| compound | space group | system | method | volume per atom [Å³ per atom] |
|---|---|---|---|---|
| Ge₂BiSbSe₅ | Cm, #8 | +0.5% axial strain in the [100] direction | r2SCAN meta-GGA | 28 |
| YAg₄Al intermetallic | F-43m, #216 | - | SevenNet-l3i5 (machine-learned potential) | 20 |
| Tl₂HSeBr | P2₁/m, #11 | under biaxial strain of -1.2% in the (001) plane | DFT (PBEsol) | 26 |
| ZrSc intermetallic | Pmma, #51 | 3/3 SL | HISS | 24 |